{"formula": "Na4AgAt5", "sg": "R-3m", "xc": "r2SCAN + SOC", "valence spin splitting [meV]": 0.00, "valence spin splitting coefficient α [eV Å]": 0.00, "conduction spin splitting [meV]": 0.00, "conduction spin splitting coefficient α [eV Å]": 0.00}
{"formula": "tetragonal YCu4Zn8", "sg": "I4/mmm", "xc": "r2SCAN", "elastic constant (C11) [GPa]": 207, "elastic constant (C12) [GPa]": 49.6, "elastic constant (C13) [GPa]": 78.5, "elastic constant (C33) [GPa]": 169, "elastic constant (C44) [GPa]": 31.5, "elastic constant (C66) [GPa]": 29.2}
{"formula": "Ti3Au2", "sg": "I4/mmm", "xc": "r2SCAN", "bulk modulus [GPa]": 140}
{"formula": "TaVSi", "sg": "P-62m", "xc": "r2SCAN", "colour CIELAB (L*)": 81, "colour CIELAB (a*)": 0.00, "colour CIELAB (b*)": 4, "colour CIELAB (C*)": 4}
{"formula": "Nb5WMn4", "sg": "P4/mmm", "xc": "r2SCAN", "colour CIELAB (L*)": 83, "colour CIELAB (a*)": 0.00, "colour CIELAB (b*)": 1, "colour CIELAB (C*)": 1}
{"formula": "monoclinic SrAgGe2O6", "sg": "C2/c", "xc": "r2SCAN", "Neel temperature [K]": 16, "mean field temperature [K]": 26, "Curie Weiss temperature [K]": -21, "magnon bandwidth [meV]": 15, "fastest magnon speed [km/s]": 6.0, "slowest magnon speed [km/s]": 4.5}
{"formula": "hexagonal Zr4AlGeC2", "sg": "P-6m2", "xc": "r2SCAN", "unscreened plasma energy of free electrons [eV]": 3.91, "least unscreened plasma energy over polarisations [eV]": 2.93, "lowest plasmon [eV]": 17.81, "sunlight absorbed by an opaque piece [%]": 47, "daylight through a 10 nm film [%]": 30, "width of hyperbolic range [eV]": 0.00}
{"formula": "monoclinic Na3Mg2TaO6", "sg": "C2/m", "xc": "r2SCAN", "electrons per atom (filled shells, Ta 5d)": 2.4, "band centre from the valence band top (filled shells, Ta 5d) [eV]": -3.27, "electrons per atom (filled shells, O 2p)": 5.2, "band centre from the valence band top (filled shells, O 2p) [eV]": -1.61}
{"formula": "orthorhombic Zr3Zn2Ga", "sg": "Cmmm", "xc": "r2SCAN", "nearest neighbours (Zr–Zn) [Å]": 2.88, "nearest neighbours (Zr–Ga) [Å]": 2.91}
{"formula": "hexagonal LaIrSb", "sg": "P-62m", "xc": "r2SCAN", "interband ε2 (3 eV)": 20, "interband ε2 (5 eV)": 14}
{"formula": "CuAl2Se3I", "sg": "Cm", "xc": "HSE06", "calculated band gap [eV]": 2.39}
{"formula": "orthorhombic BaSrNi2As4", "sg": "Amm2", "xc": "r2SCAN", "states at the Fermi level per eV per atom of its element (Ba 5d)": 0.17, "states at the Fermi level per eV per atom of its element (Sr 4d)": 0.13, "states at the Fermi level per eV per atom of its element (Ni 3d)": 0.49, "states at the Fermi level per eV per atom of its element (As 4s)": 0.030, "states at the Fermi level per eV per atom of its element (As 4p)": 0.30}
{"formula": "orthorhombic K4AuOBr", "sg": "Cmcm", "xc": "r2SCAN+rVV10", "mean Bader basin volume (K) [Å³]": 22.1, "mean Bader basin volume (Au) [Å³]": 53.4, "mean Bader basin volume (O) [Å³]": 19.6, "mean Bader basin volume (Br) [Å³]": 49.8}
{"formula": "Mg4Pd2CuAg", "sg": "R-3m", "xc": "r2SCAN", "reflectance (450 nm) [%]": 64, "reflectance (550 nm) [%]": 57, "reflectance (633 nm) [%]": 84, "reflectance (650 nm) [%]": 86}
{"formula": "tetragonal Ca2MgPt4Si3", "sg": "P-4m2", "xc": "r2SCAN", "interband ε2 (0.5 eV)": 70, "interband ε2 (0.75 eV)": 59, "interband ε2 (1 eV)": 36, "interband ε2 (1.25 eV)": 24, "interband ε2 (1.5 eV)": 19, "interband ε2 (2 eV)": 11}
{"formula": "hexagonal AcMnCuH6", "sg": "P-6m2", "xc": "r2SCAN", "states at Fermi level with spin-orbit coupling [per eV per atom]": 0.07}
{"formula": "calcium hydroxide-II", "xc": "r2SCAN shifted to the HSE06 gap", "refractive index at long wavelengths": 1.64, "electronic permittivity": 2.68, "refractive index at 589 nm": 1.65, "birefringence at long wavelengths": 0.022, "birefringence at 589 nm": 0.022, "Abbe number": 62, "expt.": "Ca(OH)2 (P-3m1): refractive index = 1.574 (at 589 nm); Ca(OH)2 (portlandite, P-3m1): size of the birefringence = 0.029 (optically negative)"}
{"formula": "triclinic In(NH3)3Cl3", "sg": "P-1", "xc": "r2SCAN+rVV10", "mean Bader charge (In) [e]": 1.81, "mean Bader charge (N) [e]": -1.20, "mean Bader charge (H) [e]": 0.44, "mean Bader charge (Cl) [e]": -0.72}
{"formula": "monoclinic Ba2Gd2Si4O13", "sg": "C2/c", "xc": "r2SCAN", "mean field temperature [K]": 3.1, "Curie Weiss temperature [K]": -2.7, "magnon bandwidth [meV]": 0.14, "fastest magnon speed [km/s]": 0.053, "slowest magnon speed [km/s]": 0.01}
{"formula": "orthorhombic Y2RhAu", "sg": "Amm2", "xc": "r2SCAN", "electrons per atom (filled shells, Y 4d)": 2.0, "band centre from the Fermi level (filled shells, Y 4d) [eV]": -2.27, "electrons per atom (filled shells, Rh 4d)": 8.5, "band centre from the Fermi level (filled shells, Rh 4d) [eV]": -2.07, "electrons per atom (filled shells, Au 5d)": 9.5, "band centre from the Fermi level (filled shells, Au 5d) [eV]": -5.41}
{"formula": "rhombohedral Rb4La3AcTe8", "sg": "R-3m", "xc": "r2SCAN+rVV10", "electrons per atom (filled shells, Ac 5f)": 0.4, "band centre from the valence band top (filled shells, Ac 5f) [eV]": -1.91, "electrons per atom (filled shells, Te 5s)": 1.7, "band centre from the valence band top (filled shells, Te 5s) [eV]": -9.48, "electrons per atom (filled shells, Te 5p)": 4.8, "band centre from the valence band top (filled shells, Te 5p) [eV]": -1.13}
{"formula": "orthorhombic Ni6SnSb", "sg": "Pmm2", "xc": "r2SCAN", "calculated band gap [eV]": 0.00}
{"formula": "tetragonal SrAl2Te4", "sg": "I422", "xc": "r2SCAN+rVV10", "energy above hull [meV/atom]": 13, "cohesive energy [eV/atom]": 3.76, "density [g/cm³]": 4.69, "formation energy with spin-orbit coupling [eV/atom]": -0.976}
{"formula": "monoclinic SrZn3Ga2", "sg": "C2/m", "xc": "r2SCAN", "reflectance (450 nm) [%]": 62, "reflectance (550 nm) [%]": 60, "reflectance (633 nm) [%]": 59, "reflectance (650 nm) [%]": 59}